DFT results

Crystal	Space group	Theory	Average electron effective mass [m_0]
tetragonal O4 W1 Zn1	I-4	r2SCAN	3.11
monoclinic As1 O5 Sb1	C2/c	r2SCAN+rVV10	0.44
rhombohedral F6 In1 Sc1	R-3	r2SCAN, without spin-orbit coupling	0.72
monoclinic H1 K1 S1 Si1	P2$_{1}$/m	r2SCAN+rVV10	0.41
monoclinic Bi1 Cl1 I2 O6	C2	r2SCAN	1.18
vacancy-ordered double perovskite Tl2ZrCl6	Fm-3m	r2SCAN+rVV10	2.18
cubic O6 Pb2 Te1 Zn1	Fm-3m	r2SCAN+rVV10	0.32
trigonal Bi1 Cl6 Li1 Mg1	P312	r2SCAN+rVV10	1.53
AsClF4	P1	r2SCAN+rVV10	1.09
rhombohedral Al2 Li2 O7 Te1	R32	r2SCAN+rVV10	0.77
TlGaF6	P312	r2SCAN	0.50
orthorhombic Hf1 O4 Sn1	Pmmm	r2SCAN+rVV10	0.34